First-principles data

According to optB86b-vdW on r2SCAN geometries, Ag migration by the vacancy mechanism in Ni2Al3 (space group P-3m1) (on Al's site, paired with a vacancy of Al) (remark: not checked against measurements; an upper bound; activation energies built on it missed their lab check) has an activation energy for migration within the (001) plane of 0.86 eV, an upper-bound activation energy for migration in three dimensions of 1.59 eV and a highest saddle-point energy for solute jumps, relative to the most stable solute–vacancy pair of 0.84 eV. At the HSE06 level, Si on B's site next to a vacancy of B in BN (space group F-43m) (charge +1, spin 3/2, about Cs symmetry, nucleus: B with 4 N at 1.52 to 1.57 Å, 4.13 Å from the atom with the most spin, mean of 2 alike) (remark: in a test radical the isotropic part was over 25% off the all-electron value) shows an isotropic ¹¹B hyperfine coupling constant of -6.73 MHz and an axial part b of the boron-11 hyperfine tensor (where A∥ = a + 2b) of 1.11 MHz.